Computed values

## Hf5BN3 in P3m1, face: (1 0 4)
a learned potential, on slabs that it relaxed and DFT didn't results
area-weighted surface energy of the Wulff shape (MLIP-relaxed slabs, no DFT relaxation): 2.00 J m⁻²
surface area share of the dominant form in the equilibrium morphology (slabs relaxed by ML potential, not DFT): 92 %
flatness of the equilibrium crystal shape from slabs relaxed with a machine-learning potential rather than DFT: 1
elongation of the equilibrium crystal shape from slabs relaxed with a machine-learned potential rather than DFT: 1.04
sphericity Ψ of the Wulff construction from slabs optimized with a machine-learned interatomic potential and not with DFT: 0.83
Wulff area fraction of {104} from slabs relaxed with a machine-learned potential and not with DFT: 0.00 %

## monoclinic ScV3O9 in No. 15
DFT-r2SCAN results
elastic shear modulus: 24 GPa
E: 58 GPa